DFT results

When Mn substituting for In in PdIn in Pm-3m (1 in 16) is calculated with r2SCAN meta-GGA (remark: doubtful), the substitutional energy is -0.07 eV. We ran PBEsol+D3(BJ) on an As-on-O substitution (AsO) (next to 1 Te) in gamma-tellurium(IV) oxide in P2_12_12_1, #19 (sublattice concentration 1/16) (remark: doubtful: it includes the strain energy of another functional's geometry) and found that its substitutional energy is 4.46 eV. When a Ge-on-Ga substitution (GeGa) (site 5 of 7) in Ga7AlTe4Se4 in P3m1, #156 (sublattice concentration 1/21) is calculated with r²SCAN+D3(BJ), the substitutional energy is 1.47 eV. We ran HSE06 hybrid DFT on Sb substituting for Te (site 2 of 2) in Cd3Zn3S4Te2 in P3m1 (1 in 8) (remark: doubtful: it includes the strain energy of another functional's geometry) and found that its substitutional energy is 1.78 eV. We ran HSE06 hybrid DFT on an Au-on-Ru substitution (AuRu) in Sc4RuZnGa2 in R-3m, #166 (sublattice concentration 1/4) and found that its substitutional energy is -0.09 eV. When a Zn-on-Cu substitution (ZnCu) in cuprous hexafluoroantimonate in P-31c, #163 (sublattice concentration 1/6) is calculated with r2SCAN meta-GGA, the substitutional energy is -1.62 eV. We ran GGA-PBEsol on Cd substituting for Ni in SrLaNiO4 in I4mm (1 in 5) (remark: doubtful: two programs disagree under PBEsol) and found that its substitutional energy is 1.32 eV. We ran AM05 on a Sn-on-Cd substitution (SnCd) in Cu2CdGeTe4 in I-42m, #121 (sublattice concentration 1/5) (remark: doubtful: it includes the strain energy of another functional's geometry) and found that its substitutional energy is 0.89 eV. We ran r²SCAN+D3(BJ)-ATM on a Se-on-Cl substitution (SeCl) in KClF2 in R-3m, #166 (sublattice concentration 1/8) and found that its substitutional energy is 0.61 eV. We ran HSE06 hybrid DFT on a Ti-on-Nb substitution (TiNb) (next to 1 As and 5 P) in Nb2AsP in Pc, #7 (sublattice concentration 1/16) (remark: doubtful: it includes the strain energy of another functional's geometry) and found that its substitutional energy is 0.16 eV. We ran DFT-LDA on a S-on-Se substitution (SSe) (3-fold site) in In3Se4 in R-3m, #166 (sublattice concentration 1/16) (remark: doubtful: it includes the strain energy of another functional's geometry) and found that its substitutional energy is -0.27 eV. We ran r²SCAN+rVV10 on a Mg-on-In substitution (MgIn) in barium indium oxide in C2/m, #12 (sublattice concentration 1/8) (remark: doubtful: it includes the strain energy of another functional's geometry) and found that its substitutional energy is -0.39 eV. We ran GGA-PBEsol on a Cd-on-Li substitution (CdLi) (14-fold site) in Li3MgAl4 in P-4m2, #115 (sublattice concentration 1/12) and found that its substitutional energy is 0.39 eV. When an Ag-on-Au substitution (AgAu) in Hf3Au2Al in Fd-3m, #227 (sublattice concentration 1/8) is calculated with r²SCAN+D3(BJ), the substitutional energy is 1.04 eV. We ran GGA-PBEsol on a W-on-Mo substitution (WMo) in MoPt2Cu in P4/mmm, #123 (sublattice concentration 1/8) and found that its substitutional energy is 0.06 eV. We ran HSE06 hybrid DFT on a Zn-on-Zr substitution (ZnZr) in AlB2-type zirconium boride (sublattice concentration 1/8) (remark: doubtful: it includes the strain energy of another functional's geometry) and found that its substitutional energy is 5.07 eV.